Simulation summary

compound	case	theory	remark	result
Co-doped Σ13 (510)[001] symmetric tilt grain boundary in fcc Cu	areal solute density 1/0.98 nm⁻²	RPBE	only its sign in r2SCAN was checked against measurements	Rice-Wang change in the work of separation per solute atom (negative if embrittling) (solute at its most stable site on either fracture surface) -0.12 eV
amorphous InGaZnO$_{4}$	O atom (bonded to 1 In, 1 Ga and 1 Zn; 2.75 Å from the defect) at an O vacancy holding two H (charge 0; as two H on metals; the missing O was bonded to 3 In and 1 Zn; nearest metals Zn at 1.9 Å, In at 2.2 Å, In at 2.2 Å, In at 2.3 Å and Zn at 3.0 Å)	r2SCAN	such values missed their lab check; a learned potential made the glass; the sign means little, as η is near 1	quadrupole coupling C_Q of ¹⁷O 3.87 MHz; field-gradient asymmetry η 0.91
clean (010) face of orthorhombic NiSi (Pnma, shortest axis b)	surface Si atom (bonded to 4 Ni and Si, and to Si of the adsorbate; 0.1 Å above the adsorbate-free surface's top heavy atom) beside intact adsorbed SiH3Cl, at a coverage of 0.89/nm²	r2SCAN+rVV10	the thin slab distorts; the surface is metastable, as it has a lower form; partly dissociated, with a bond stretched by over 18%; at best metastable, as a reacted form is lower	shortest bond length Si-Ni 2.27 Å; longest bond length Si-Ni 2.42 Å; bond length Si-Si 2.49 Å; bond length Si-Si (to the adsorbate) 2.34 Å
gaseous SnCl3(OMe)⁻	doublet, anion of: trichloro(methoxo)tin	ωB97X-D3(BJ)	-	largest Cl-Sn-O angle 97 degrees
TiHBr$_{3}$(a) → TiBr$_{3}$(a) + H(a) on the Al-terminated (110) face of Al$_{3}$Ti	-	harmonic transition-state theory on r2SCAN+rVV10//rev-vdW-DF2	the same calculation in rev-vdW-DF2 missed its lab check on barriers; may include the slab's own magnetism	log10 of the forward rate constant in s⁻¹ (200 °C) 6.9; log10 of the forward rate constant in s⁻¹ (300 °C) 8.1; log10 of the forward rate constant in s⁻¹ (400 °C) 8.9
gas-phase reaction MoOCl4 + Si(OH)2(OSiH3)2 → Mo(OSi(OH)(OSiH3)2)(OH)Cl4	second reactant: a molecular model of a geminal silanol; surface modeled: silica	r2SCAN-D4//ωB97X-D3(BJ)	not checked against measurements	reaction enthalpy at 298 K 15.2 kJ/mol
GaAs(110), with one OH on each top Ga and one H on each top As	etch step *Ga + *AsH2 + HF(g) → *Ga-F + AsH3(g) (HF turning AsH2 into AsH3; once the site has reacted with 1 HF), 1.35 nm² cell	ωB97M-V//r2SCAN+rVV10	not checked against measurements; the surface is metastable, as it has a lower form	adsorption energy before reaction (negative if bound) -0.84 eV
WCl6 adsorbed on bare α-Al2O3(0001)	coverage 0.73 per nm², intact	r2SCAN+rVV10	at best metastable, as a reacted form is lower in r2SCAN+rVV10	deformation energy of the surface 0.28 eV; deformation energy of the adsorbate 0.21 eV; interaction energy of the deformed adsorbate and surface -1.52 eV; nonlocal dispersion term of the adsorption energy -0.44 eV
pair of bare Ru(0001) and, as its reference, amorphous SiO$_{2}$ with 4.1 OH/nm²	initial uptake of (ethylcyclopentadienyl)(pyrrolyl)ruthenium after the inhibitor aniline (100 Pa; a layer with a one-molecule gap in each cell wherever it stays), precursor pressure at the surface 10 Pa	transition-state theory on r2SCAN+rVV10 (no better than guessing on published processes)	this method missed its lab check on sticking probabilities; first steps on ideal surfaces, not a film's selectivity; one patch of a glass that a learned potential made; the slab has a lower form; this approach missed its lab check on selectivity; uptake on Ru(0001) may be too high; uptake on SiO2 is rough	log10 of the uptake rate on Ru(0001) over that on SiO2 (250 °C) 5.8; log10 of the uptake rate on Ru(0001) over that on SiO2 (350 °C) 4.9
gas-phase dissociative electron attachment e⁻ + Rh(iPr-amd)(CO) → Rh(CO)⁻ + iPr-amd	iPr-amd: N,N'-diisopropylacetamidinato	ωB97M-V//ωB97X-D3(BJ)	not checked against measurements	thermochemical threshold energy at 0 K 2.29 eV
dissociation of adsorbed HCOOH into adsorbed CHOH and O on Ru(0001) at an EtCp precoverage of 1.9 nm⁻²	surface cell area 1.59 nm²	RPBE//rev-vdW-DF2	-	activation barrier from the adsorbed reactant 1.21 eV
Sn on Ga's site with added H near the interface of amorphous HfO2 on amorphous InGa3Zn2O8	2.6 Å into the amorphous InGa3Zn2O8 from interface 1	r2SCAN	one site in one model; includes a wider rearrangement of the stack; not checked against measurements	passivation reaction energy (negative if exothermic) exchanging atoms with H2 molecules (Fermi level at mid-gap of amorphous InGa3Zn2O8) -1.98 eV